Hf2NiCu (010) surface [Amm2, No. 38], 6.4 Å thin film by CHGNet 0.3.0 (machine-learned potential) => E_surf 1.39 J m⁻²
ordered Hf0.25Ti0.75O2 [Cm, No. 8], Bi atom occupying a Ti lattice site (BiTi) (site 1 of 3), on 1 of 9 sublattice sites by DFT-r2SCAN => total spin magnetic moment of the cell 1 μ_B, largest local magnetic moment (spin contribution) 0.114 μ_B
TaGa3, (100) film, about 10 Å thick, with Al for the outermost Ga by DFT-PBEsol => work function φ 4.50 eV
ZnSnCTe (11-20) surface [R3m, No. 160], 7.6 Å thin film by DFT-PBEsol => ionisation energy 4.84 eV
SnGe6Pb [P3m1, No. 156], Ga atom occupying a Ge lattice site (GaGe) (site 4 of 6), on 1 of 24 sublattice sites by DFT (LDA) => substitution energy -0.25 eV
GeSb2Se2Te2 [R3m, No. 160], 2D sheet, 2 layers thick by rev-vdW-DF2 => average nearest-neighbor distance 2.889 angstrom, thickness t measured between outermost atomic centres 23.49 angstrom, avg. interlayer spacing 13.02 angstrom
ordered InSe0.5S0.5 [P-3m1, No. 164] by SevenNet-0+D3(BJ) (machine-learned potential) => formation energy -0.55 eV per atom
In2GaN3 [Cmc21] by PET-OMat-S (machine-learned potential) => volume per atom 14.5 Å³/atom
Pt3TeS2Se3, 2D sheet by DFT-HSE06 => theoretical electronic band gap 2.01 eV
ZrTaC2 [P4/mmm] by DFT (LDA) (remark: doubtful: it includes the strain energy of another functional's geometry) => TaC–ZrC mixing energy (Fm-3m endmembers as reference) -5.302 meV atom⁻¹
molybdomenite (lead selenite), (001) surface, 6.4 Å thin film by HSE06@PBE => theoretical electronic band gap 4.96 eV; vs experimental value: bulk PbSeO3 (P21/m): band gap 3.17 eV
TaWO4 (010) surface [Cmmm, No. 65], 14.1 Å thin film by DFT-r2SCAN => average nearest-neighbor distance 1.972 angstrom, height difference between the highest and lowest nuclei in the film 13.81 angstrom, smallest interatomic separation 1.852 angstrom
WGe [P213] by DFT-PBE => mean density of states in a window of roughly ±0.4 eV centred on E_F 0.616 states/eV per atom
Ti8C3N [C222] by MACE-MPA-0 (machine-learned potential) => volume per atom 13.2 Å³/atom
GeSiN2O [Cm, No. 8] by DFT-PBEsol => theoretical largest gap near E_F 3.553 eV, theoretical electronic gap between occupied and empty levels 3.553 eV
Co, (0001) film, about 8 Å thick, with Fe for the outermost Co by DFT-PBEsol => mean density of states in a window of roughly ±0.2 eV centred on E_F 1.259 states/eV per atom, spin polarisation of the electronic states near the Fermi level -50.62 %, largest local magnetic moment (spin contribution) 2.387 μ_B
hexagonal lanthanum oxide [P-3m1, No. 164] by HSE06@PBE => theoretical electronic band gap 5.74 eV; vs experimental value: band gap 6.0 eV
MoAlSi [P3212, No. 153] by DFT-r2SCAN => formation energy -0.41 eV per atom
Cu2CdSiSe4 [I-4, No. 82], neutral Se self-interstitial (Se_i), 32-atom supercell by PW91 => theoretical largest gap near E_F 0.360 eV, theoretical electronic gap between occupied and empty levels 0.360 eV
scandium oxide (0001) surface [R-3c, No. 167], 7.2 Å thin film by PET-OMat-S+D3(BJ) (machine-learned potential) => E_surf 1.55 J m⁻²
WGeSi [Cm] by DFT-PBE => formation energy -0.11 eV per atom
YCu [Pm-3m], (110) surface, 12.3 Å film by DFT-PBE => theoretical electronic band gap 0.00 eV; vs experimental value: bulk YCu (B2 (CsCl type), Pm-3m): band gap 0 eV (a metal, no gap)
InScO3 [R3c, No. 161] by DFT-PBE => volume per atom 12.6 Å³/atom
beta-Sn [I41/amd] by DFT-PBEsol => mean density of states in a window of roughly ±0.2 eV centred on E_F 0.452 states/eV per atom, mean carrier speed at the Fermi energy 13.14 10⁵ m/s